Crystal; Symmetry; System; Method; Remark; Result
Zr3V2Ge3; No. 193; -; r2SCAN; -; r2SCAN saturation magnetization μ_0M_s 0.00 T
Ti2NbC3; No. 164; -; r2SCAN; -; magnetic moment per atom 0.00 Bohr magnetons per atom
V4Zn; No. 139; -; r2SCAN; -; volume per atom 13.8 A^3/atom
Pr2NiRhO6; No. 14; -; r²SCAN+U; -; "ρ 7.37 g/cm³; energy relative to competing phases -25 meV/atom"
Mn2Co3Si; No. 194; -; r2SCAN; -; "modulus of rigidity 84 GPa; Young's modulus of elasticity 216 GPa"
CaAg2S2; No. 164; -; AFQMC on cohesion (with the RPA's size correction); -; "AFQMC cohesive energy 3.70 eV atom⁻¹; proportion of the cohesion energy arising from correlation effects 40 %"
LiHC2O2; No. 2; -; r²SCAN+rVV10; -; formation energy -1.13 eV atom⁻¹
ordered Mg0.75Zn0.25S; No. 215; -; r2SCAN; -; "ρ 2.53 g/cm³; energy relative to competing phases 35 meV/atom; atomisation energy per atom 3.77 eV atom⁻¹"
CaW2O6; No. 62; -; HSE06; the magnetic order is undecided; magnetic moment per atom 0.11 Bohr magnetons per atom
BaMg2F6; No. 123; -; r2SCAN; -; "modulus of rigidity 29 GPa; Young's modulus of elasticity 77 GPa"
TmMgGa; No. 189; -; r²SCAN+rVV10; -; formation energy -0.56 eV atom⁻¹
ordered Ga0.75Al0.25N; No. 6; (001) face; r2SCAN; -; surface energy σ 1.89 J m-2
LiIrF5; No. 15; -; r2SCAN; -; "ρ 5.41 g/cm³; energy relative to competing phases 18 meV/atom; atomisation energy per atom 3.97 eV atom⁻¹"
Hf2ZrN4; No. 62; -; r²SCAN+rVV10; -; "ρ 10.40 g/cm³; energy relative to competing phases 51 meV/atom; atomisation energy per atom 7.39 eV atom⁻¹"
BaPd2In; No. 62; (101) face; LDA; -; surface energy σ 0.72 J m-2
CsSnSeS2; No. 2; -; G₀W₀@r²SCAN (with r²SCAN's spin-orbit coupling added); -; "calculated min. direct gap (G0W0, incl. SOC) 3.13 eV; calculated G₀W₀+SOC gap difference E_g(direct) − E_g(fundamental) 0.23 eV"
Cu2MnI4; I-42m; -; the RPA on the spins' coupling (on r²SCAN+U's orbitals); too small to rank the orders; RPA energy difference ΔE = E(AFM) − E(FM) 0.0 meV per magnetic atom
Ag2MgScF7; No. 44; -; r2SCAN; -; volume per atom 13.7 A^3/atom
YNb2O5N; No. 1; -; r2SCAN; -; magnetic moment per atom 0.00 Bohr magnetons per atom
ordered PbSe0.25S0.75; No. 166; -; r²SCAN+rVV10; -; "ρ 7.73 g/cm³; energy relative to competing phases 4 meV/atom; atomisation energy per atom 3.69 eV atom⁻¹"
ordered Hf0.5Ti2.5N2; No. 12; -; PBEsol+DMFT at 600 K; -; magnetic-ion contribution to the states at the poorer edge of the DMFT gap (0 if there is no gap or a wide band sets it) 0.00 %
VCr2C2; No. 63; -; PBEsol; -; magnetic moment per atom 0.00 Bohr magnetons per atom
Sr3Al2O6; I4/mmm; -; r2SCAN; -; volume per atom 12.9 A^3/atom
Li4ZnN2; No. 71; -; HSE06; -; calculated E_gap 1.67 eV
BGSe (BaGa4Se7); No. 7; -; G₀W₀@r²SCAN; -; calculated smallest vertical QP gap minus fundamental QP gap (G₀W₀ without e–h interaction) 0.00 eV
AgMnF6; P-1; (010) surface; r2SCAN; -; ionization potential 9.06 eV
FeGe; C2/m; (110) surface; r2SCAN; -; surface energy σ 1.26 J m-2
Ce2Cu2Hg; No. 65; -; HSE06; -; volume per atom 23.5 A^3/atom
Sc3NiSi3; No. 12; -; r2SCAN; -; formation energy -0.89 eV atom⁻¹
Ti3FeAs2; No. 11; -; r2SCAN; -; "modulus of rigidity 82 GPa; Young's modulus of elasticity 207 GPa"
Mn2Fe3Al3; No. 71; -; r2SCAN; -; magnetic moment per atom 0.00 Bohr magnetons per atom
Mg2RuO4; No. 91; -; r²SCAN+DMFT at 600 K, paramagnetic; -; "largest equal-time local moment along one axis in DMFT 1.99 Bohr magnetons; largest long-time local moment (z component, paramagnetic DMFT) 1.52 Bohr magnetons; DMFT gap in the paramagnetic phase 0.0 eV"